DFT results

Within ωB97X-D3(BJ), gaseous RuH2Cl⁻ (triplet, anion of: chlorodihydridoruthenium) is found to have a Hirshfeld atomic charge of Ru of -0.12 e, a Hirshfeld charge on each H atom of -0.18 e, a Hirshfeld atomic charge of Cl of -0.51 e, an integrated spin density on the Ru atom (Hirshfeld partitioning) of 1.94, a Hirshfeld N_α − N_β for each H atom of 0.00 and an integrated spin density on the Cl atom (Hirshfeld partitioning) of 0.06.

Within ωB97X-D3(BJ), gaseous RuOBr4⁻ (doublet, anion of: tetrabromooxoruthenium) is found to have a Hirshfeld atomic charge of Ru of 0.47 e, a Hirshfeld atomic charge of O of -0.24 e, a minimum Hirshfeld atomic charge q(Br) of -0.37 e, a maximum Br partial atomic charge (Hirshfeld) of -0.24 e, an integrated spin density on the Ru atom (Hirshfeld partitioning) of 0.57 and an integrated spin density on the O atom (Hirshfeld partitioning) of 0.39.